Computed values

* S2Sc3 (space group R-3m), (10-10)-plane biaxial strain: -4.5%, cell clamped out of plane: r2SCAN electronic DOS in a window of about ±0.2 eV centered on the Fermi energy 0.825 states/eV per atom, E_strained − E_unstrained 62.49 meV/atom, average in-plane normal stress (+ tensile, − compressive) -12.25 GPa
* Nb8Re (space group I4/mmm): AM05 electronic DOS in a window of about ±0.2 eV centered on the Fermi energy 1.158 states/eV per atom
* CoMn3Si2V2 (space group R3m): SG4 (remark: doubtful: the average over energy may be far from the value at the Fermi level itself, and can even change the other way) electronic DOS in a window of about ±0.2 eV centered on the Fermi energy 0.362 states/eV per atom
* CuInSb (space group I4mm): r2SCAN+D3(BJ) electronic DOS in a window of about ±0.2 eV centered on the Fermi energy 0.380 states/eV per atom, average Fermi velocity 9.852 10⁵ m/s
* Co4Cu (space group I4/m): MVS electronic DOS in a window of about ±0.2 eV centered on the Fermi energy 0.860 states/eV per atom, degree of spin polarisation around EF -71.28 %, maximum site-projected spin moment 1.881 μ_B
* CdSe3Sn2 (space group I4/mmm): r2SCAN electronic DOS in a window of about ±0.2 eV centered on the Fermi energy 0.060 states/eV per atom
* AlIn3N3Sb (space group P3m1): LDA electronic DOS in a window of about ±0.2 eV centered on the Fermi energy 0.207 states/eV per atom
* AlAs3B3N (space group P3m1): SCAN electronic DOS in a window of about ±0.2 eV centered on the Fermi energy 0.120 states/eV per atom
* AgW (space group Pm-3m): r2SCAN+SOC electronic DOS in a window of about ±0.2 eV centered on the Fermi energy 1.182 states/eV per atom, average Fermi velocity 3.590 10⁵ m/s
* V4W (space group I4/m), +2% (001) biaxial strain: HSE06 electronic DOS in a window of about ±0.2 eV centered on the Fermi energy 1.047 states/eV per atom
* Al3Cu3Ru (space group R3m), -1% strain applied along the [11-20] axis: PBEsol electronic DOS in a window of about ±0.2 eV centered on the Fermi energy 0.555 states/eV per atom, E_strained − E_unstrained 0.472 meV/atom, uniaxial stress (tension positive) -1.192 GPa
* CoIrSi4 (space group P4/mmm): PBEsol electronic DOS in a window of about ±0.2 eV centered on the Fermi energy 0.336 states/eV per atom, arithmetic mean of the Voigt and Reuss shear moduli 57.39 GPa, E_VRH 156.1 GPa, single-crystal elastic constant C11 256.8 GPa, single-crystal elastic constant C12 119.3 GPa, single-crystal elastic constant C13 167.9 GPa
* Ag2Nb (space group P6/mmm), [0001]–[1-100] shear strain: +1.12%: LDA electronic DOS in a window of about ±0.2 eV centered on the Fermi energy 0.307 states/eV per atom, average Fermi velocity 5.151 10⁵ m/s, E_strained − E_unstrained 0.273 meV/atom, shear stress τ 0.478 GPa
* SnSi4 (space group I-4m2), on the lattice of GeSi4: rev-vdW-DF2 electronic DOS in a window of about ±0.2 eV centered on the Fermi energy 0.031 states/eV per atom
* CoMnPd2 (space group C2/m), in the MnCoNi2 lattice: LDA electronic DOS in a window of about ±0.2 eV centered on the Fermi energy 1.248 states/eV per atom, average Fermi velocity 2.911 10⁵ m/s, maximum site-projected spin moment 0.000 μ_B
* BPt6Y2 (space group Fm-3m): PBEsol electronic DOS in a window of about ±0.2 eV centered on the Fermi energy 0.638 states/eV per atom